V_O–S complex near the a-Al2O3/a-InGaZnO4 interface (distance from interface 1 into the amorphous Al2O3: 2.0 Å) was studied in HSE06 hybrid DFT (remark: one site in one model; a metastable level; this method missed its lab check), where its (+1/0) charge transition level above the VBM of amorphous InGaZnO4 equals 1.17 eV. Within TASK, O-deficient site (V_O) with 2 H added, close to the a-SiO2/a-InGaZnO4 interface (distance from interface 2 into the amorphous InGaZnO4: 0.7 Å) (remark: one site in one model; the same calculation in HSE06 missed its lab check) is found to have a (+2/0) charge transition level above the VBM of amorphous InGaZnO4 of 2.04 eV. Within HISS, O vacancy in the vicinity of the a-InGaZnO4/a-HfO2 interface (d = 5.1 Å from interface 1 into a-InGaZnO4, first shell 2 Ga / 1 In / 1 Zn) (remark: one site in one model; one charge is only metastable; the glass itself may hold the carrier; the defect moves or rebonds away from this site; not converged with the cell's size; a lower structure may be missing; the same calculation in HSE06 missed its lab check) is found to have a (+2/0) charge transition level above the VBM of amorphous InGaZnO4 of 4.00 eV.